1. metal-ferroelectric-metal stack of (001)-oriented P4mm PbTiO3 and Rh(001) electrodes at zero bias, 16 cation planes thick, TiO2 bottom and PbO top terminations, fcc Rh coherently strained to the film, atomically sharp monodomain model, upward polarization (toward the top interface), layer index counted from the interface P points away from: r2SCAN+rVV10 (remark: not checked against measurements) DOS at the Fermi level in cation layer 7 2.3e-06 per eV per cation, DOS at the Fermi level in cation layer 8 6.9e-07 per eV per cation, DOS at the Fermi level in cation layer 9 1.9e-06 per eV per cation, DOS at the Fermi level in cation layer 10 2.8e-06 per eV per cation, DOS at the Fermi level in cation layer 11 3.8e-05 per eV per cation, DOS at the Fermi level in cation layer 12 6e-05 per eV per cation
2. Pt/o-ZrO2/Pt stack in short circuit ((001)-oriented Pca2_1 film, (110)-oriented metal), 8 cation planes thick, fcc Pt strained to fit the film, abrupt single-domain model, polarization counted from cubic fluorite, polarized from bottom to top, with one O moved from the film's outermost layer into the electrode at the bottom interface, one per 80 Å², neutral cell, planes counted from the interface that the polarization points away from: r2SCAN+rVV10 (remark: not checked against measurements; the electrode is strained by up to 5.3%; an electrode reconstructed; the defect may be spread over several sites) DOS at the Fermi level in cation layer 7 0.0028 per eV per cation, DOS at the Fermi level in cation layer 8 0.033 per eV per cation
3. wurtzite-phase Al0.67Sc0.33N (0001) layer between two grounded Ti-terminated TiN (111) contacts, 8 cation planes thick, ordered alloy with zigzag chains of the rarer cation, rock-salt TiN strained to fit the film, single domain, with Si in place of all the outermost cations at its top interface, polarized toward the top interface, planes counted from the interface that the polarization points away from: r2SCAN+rVV10 (remark: not checked against measurements; the electrode is strained by up to 5.6%) DOS at the Fermi level in cation layer 7 0.0048 per eV per cation, DOS at the Fermi level in cation layer 8 0.020 per eV per cation
4. Ru/o-Hf0.5Zr0.5O2/Ru stack in short circuit ((001)-oriented Pca2_1 film, (0001)-oriented metal), 8 cation planes thick, ordered alloy, hcp Ru strained to fit the film, abrupt single-domain model, polarization counted from cubic fluorite, polarized from bottom to top, with one O moved from the film's outermost layer into the electrode at the bottom interface, one per 79 Å², neutral cell, planes counted from the interface that the polarization points away from: r2SCAN+rVV10 (remark: not checked against measurements; the electrode is strained by up to 5.9%) DOS at the Fermi level in cation layer 7 0.0061 per eV per cation, DOS at the Fermi level in cation layer 8 0.14 per eV per cation
5. a shorted capacitor of wurtzite Al0.67Sc0.33N (0001) between Mo(110) electrodes, 8 cation planes thick, ordered alloy with zigzag chains of the rarer cation, bcc Mo strained to fit the film, abrupt single-domain model, polarized from bottom to top, with one N vacancy in the layer of cation plane 6 from the bottom, one per 83 Å², neutral cell, planes counted from the interface that the polarization points away from: r2SCAN+rVV10 (remark: not checked against measurements) DOS at the Fermi level in cation layer 7 0.013 per eV per cation, DOS at the Fermi level in cation layer 8 0.060 per eV per cation
6. metal-ferroelectric-metal stack of (001)-oriented P4mm KNbO3 and Ir(001) electrodes at zero bias, thickness 16 cation planes, terminations NbO2 (bottom) and KO (top), fcc Ir strained to fit the film, abrupt monodomain, upward polarization reached by spontaneous reversal of an initially downward one, plane 1 at the bottom interface: r2SCAN+rVV10 (remark: not checked against measurements) DOS at the Fermi level in cation layer 7 5.6e-05 per eV per cation, DOS at the Fermi level in cation layer 8 8.4e-07 per eV per cation, DOS at the Fermi level in cation layer 9 6.7e-05 per eV per cation, DOS at the Fermi level in cation layer 10 2.3e-06 per eV per cation, DOS at the Fermi level in cation layer 11 0.00050 per eV per cation, DOS at the Fermi level in cation layer 12 1.8e-05 per eV per cation